SnV4S8 in F-43m, cubic
functional: r²SCAN+U and PBEsol+U
largest shear thickness coupling k2: 0.2 %
largest clamped film e31f: 0.15 C/m²
largest harvesting figure: 0.19 GPa